Simulation summary

ilmenite-type CdSnO3 | r²SCAN | volume 13.1 Å³/atom
Sm (space group R-3m, #166) | GGA-PBE | lattice constant a 3.801 Å | lattice constant c 27.65 Å | density 6.497 g/cm³ | mean distance to the nearest neighbour 3.774 Å | shortest distance between two atoms 3.772 Å [measured: a = 3.629, c = 26.207 Å (rhombohedral, ABABCBCAC stacking, 298 K, hexagonal axes), density = 7.52 g/cm³ (α, rhombohedral)]
HfZr2CN2 (space group P-3m1, #164), neutral carbon vacancy defect (Vac_C), relative to the pure elements, supercell of 24 atoms | PET-OMat-S (machine-learned potential) | formation energy 1.81 eV
TiS (space group P63/mmc), (10-10) surface, 8.5 Å film | PBE+rVV10L (remark: doubtful: it includes the strain energy of another functional's geometry) | surface energy 1.37 J/m2
Al12Ag3Au (space group Im-3m) | GGA-PBE (remark: doubtful: the cell and its end members may not have kept one structure) | energy of mixing from Al3Ag and Al3Au in the Pm-3m structure 0.515 meV/atom
In (space group I4/mmm), Cd substituting for In, 1 in 27 | DFT-LDA (remark: doubtful: it includes the strain energy of another functional's geometry) | substitution energy 0.14 eV
Mo3ReS5TeSe2 (space group Pm) | DFT-LDA (remark: doubtful: it includes the strain energy of another functional's geometry) | energy of mixing from Mo3ReS5Se3 and Mo3ReS5Te3 in the Pm structure 3.919 meV/atom
Y2ScGaN4 (space group R3m, #160), neutral yttrium vacancy defect (Vac_Y) (site 2 of 2), relative to the pure elements, supercell of 32 atoms | GGA-PBEsol | formation energy 8.36 eV